Simulation summary

Crystal, Space group, System, Theory, Result
trigonal Sc2InAl3N6, P-3m1, "Sc_Al⁰ defect (site 2 of 2), supercell of 48 atoms", HSE, theoretical largest spacing between adjacent energy levels near the Fermi level 2.303 eV; theoretical ε(lowest unoccupied) − ε(highest occupied) 2.303 eV
rhombohedral HfTaC2, R-3m, "Ta_Hf⁰ defect, 28-atom supercell, referenced to the pure elements", GGA-PBEsol, E_f 0.8 eV